Compound & Space group & System & Method & Remark & Energy relative to the P1 order with 50% unlike pairs [meV/atom] \\
\hline
triclinic Al$_2$Ga$_3$InAs$_2$Sb$_4$ & P1, #1 & ordering with P1 symmetry, 43% of pairs unlike & PBE0 & doubtful: it includes the strain energy of another functional's geometry & 7.242 \\
triclinic In$_3$ZnAsTe$_4$ & P1, #1 & ordering with P1 symmetry, 44% of pairs unlike & HSE06 & - & 3.921 \\
triclinic ordered NiBr$_{0.5}$Cl$_{1.5}$ & P$\bar{1}$, #2 & ordering with P$\bar{1}$ symmetry, 50% of pairs unlike & SevenNet-0 (machine-learned potential) & doubtful: it includes the strain energy of another functional's geometry & -0.856 \\
Cu3AgAl3 & P1 & P1 order with 42% unlike pairs & HSE06 & doubtful: it includes the strain energy of another functional's geometry & 1.946 \\
triclinic Au$_2$BaSiS$_3$Se & P1, #1 & ordering with P1 symmetry, 40% of pairs unlike & PET-OMat-S (machine-learned potential) & - & -1.348 \\